First-principles data

When Re3MoS4Te4 in R3m is calculated with r2SCAN, the density of states within about 0.4 eV of the Fermi level is 0.302 states/eV per atom.
We ran PBEsol on Nb₂InSn₃ in No. 43 and found that its density of states within about 0.4 eV of the Fermi level is 0.538 states/eV per atom.
We ran r2SCAN on NiAg₈In₅ in No. 38 (at 10 GPa) and found that its density of states within about 0.4 eV of the Fermi level is 0.303 states/eV per atom.
We ran LDA on La₁₂Zn₃Al in No. 123 and found that its density of states within about 0.4 eV of the Fermi level is 1.187 states/eV per atom.
When MnZn6Ga6 in C2/m is calculated with PBEsol, the density of states within about 0.4 eV of the Fermi level is 0.428 states/eV per atom, the spin polarisation near the Fermi level is -24.66 % and the largest spin moment on one atom is 2.236 μB.
When Mg₂Sn₅S₅Se₂ in No. 160 (-0.8% biaxial strain in the (10-10) plane) is calculated with HSE06, the density of states within about 0.4 eV of the Fermi level is 0.037 states/eV per atom.
We ran LDA on Ga₂Sn₄BiAs in No. 1 and found that its density of states within about 0.4 eV of the Fermi level is 0.179 states/eV per atom.
When La₆GeTe₃S₂ in No. 12 is calculated with HSE12s+SOC, the density of states within about 0.4 eV of the Fermi level is 0.380 states/eV per atom.
When HfTiZr2O2 in Cm is calculated with HSE06, the density of states within about 0.4 eV of the Fermi level is 0.255 states/eV per atom.
When Ni₇SnAl₄ in No. 164 is calculated with HSEsol, the density of states within about 0.4 eV of the Fermi level is 0.323 states/eV per atom.
We ran HSEsol on Ni2GaS4 in Fd-3m and found that its density of states within about 0.4 eV of the Fermi level is 0.561 states/eV per atom.
When AuCuIn in No. 187 is calculated with r²SCAN+rVV10, the density of states within about 0.4 eV of the Fermi level is 0.247 states/eV per atom.
When OsCo₅Ga₆ in No. 71 is calculated with LDA, the density of states within about 0.4 eV of the Fermi level is 0.506 states/eV per atom.
When Hf3TiP4 in P-6m2 is calculated with BEEF-vdW, the density of states within about 0.4 eV of the Fermi level is 0.328 states/eV per atom.
When MnCd₂Bi₃S₆ in No. 12 (on the lattice of MnCo2Bi3S6) is calculated with r2SCAN, the density of states within about 0.4 eV of the Fermi level is 0.281 states/eV per atom, the spin polarisation near the Fermi level is -0.06 % and the largest spin moment on one atom is 2.811 μB.
When TaIr in No. 51 is calculated with PBEsol, the density of states within about 0.4 eV of the Fermi level is 0.763 states/eV per atom.
We ran HSE06 on Hf₂CoNiSi₂Ge₂ in No. 1 (P1 order with 50% unlike pairs) and found that its density of states within about 0.4 eV of the Fermi level is 0.273 states/eV per atom.
We ran PBEsol on Ta₃Nb₄Rh₆ in No. 166 and found that its density of states within about 0.4 eV of the Fermi level is 0.859 states/eV per atom.
When Ta₈Ru₃Zn in No. 123 (at 12 GPa) is calculated with r²SCAN-L, the density of states within about 0.4 eV of the Fermi level is 0.710 states/eV per atom.
When La4NbZrO10 in Amm2 is calculated with vdW-DF-cx, the density of states within about 0.4 eV of the Fermi level is 0.388 states/eV per atom.
When V₂Co₄PtGeSi₄ in No. 107 (at 7.5 GPa) is calculated with SOGGA, the density of states within about 0.4 eV of the Fermi level is 0.690 states/eV per atom, the spin polarisation near the Fermi level is 7.68 % and the largest spin moment on one atom is 0.405 μB.
When Hf₃Ru₂Ni in No. 139 (I4/mmm order with 56% unlike pairs) is calculated with HSEsol, the density of states within about 0.4 eV of the Fermi level is 0.430 states/eV per atom.
When V₆MnCo in No. 65 (P4/mmm order) is calculated with SOGGA, the density of states within about 0.4 eV of the Fermi level is 0.904 states/eV per atom.
When Mn₃AuN in No. 115 is calculated with HSE06 (remark: doubtful: the average over energy may be far from the value at the Fermi level itself, and can even change the other way), the density of states within about 0.4 eV of the Fermi level is 0.209 states/eV per atom.